First-principles data

When the SiH<sub>3</sub>Cl adsorption complex on clean Cu(111) (coverage 1.14 per nm², reacted: split into SiH2Cl (on Cu) and H (on Cu), 1 Si-H bond opened) is calculated with rev-vdW-DF2 (remark: the same calculation in r2SCAN+rVV10 missed its lab check; other products may be lower), the energy of reactive adsorption from the gas phase, negative for exothermic adsorption is -0.83 eV.

We ran HSE06-D3//r²SCAN+rVV10 on PCl<sub>3</sub> adsorbed on Si(100)-(2×1) with one OH and one H per dimer, all OH on the same side of the row (coverage 0.85 per nm², reacted: split into PCl2 (on Si) and Cl (on Si), 1 P-Cl bond opened) (remark: not checked against measurements; other products may be lower) and found that its energy of reactive adsorption from the gas phase, negative for exothermic adsorption is -1.30 eV.

We ran vdW-DF2 on SiMe3(NMe2) adsorbed on bare TiN(111), ending in Ti (coverage 1.08 per nm², reacted: split into SiC4H10N (on Ti), 2 × H (on Ti) and CH3 (on Ti), 1 Si-C and 2 C-H bonds opened) (remark: the same calculation in r2SCAN+rVV10 missed its lab check; other products may be lower) and found that its energy of reactive adsorption from the gas phase, negative for exothermic adsorption is -4.51 eV.

We ran ωB97M-V//r²SCAN+rVV10 on XeF<sub>2</sub> on 1 ML H-capped 4H-SiC(0001) (one H atop each top Si) (coverage 1.02 per nm², reacted: split into Xe (unbound), HF (with H from the surface, unbound) and F (on Si), 2 Xe-F bonds opened) (remark: not checked against measurements; other products may be lower) and found that its energy of reactive adsorption from the gas phase, negative for exothermic adsorption is -6.32 eV.

When the SiCl<sub>2</sub> adsorption complex on clean W(110) (coverage 0.88 per nm², reacted: split into SiCl (on W) and Cl (on W), 1 Si-Cl bond opened) is calculated with vdW-DF2 (remark: the same calculation in r2SCAN+rVV10 missed its lab check; other products may be lower), the energy of reactive adsorption from the gas phase, negative for exothermic adsorption is -3.12 eV.

We ran ωB97M-V//r²SCAN+rVV10 on HfCp(NMe2)3 adsorbed on hydroxylated anatase TiO2(001), with 4.7 terminal OH per nm² (coverage 0.78 per nm², reacted: HfC11H24N3 (with H from the surface, on O)) (remark: not checked against measurements; the real surface's reconstruction is left out; other products may be lower) and found that its energy of reactive adsorption from the gas phase, negative for exothermic adsorption is -1.94 eV.

We ran HSE06-D3//r²SCAN+rVV10 on clean p(2×2) Ge(100) with tilted (buckled) surface dimers and adsorbed Cl<sub>2</sub> (coverage 0.78 per nm², reacted: split into 2 × Cl (on Ge), 1 Cl-Cl bond opened) (remark: the same calculation in r2SCAN+rVV10 missed its lab check) and found that its energy of reactive adsorption from the gas phase, negative for exothermic adsorption is -4.51 eV.

When SiCl4 adsorbed on hydroxylated bixbyite In2O3(111), with 3.4 bridging OH per nm² (coverage 0.56 per nm², reacted: split into SiCl3 (on O) and Cl (on In), 1 Si-Cl bond opened) is calculated with RPBE-D3//r²SCAN+rVV10 (remark: not checked against measurements; other products may be lower), the energy of reactive adsorption from the gas phase, negative for exothermic adsorption is -2.28 eV.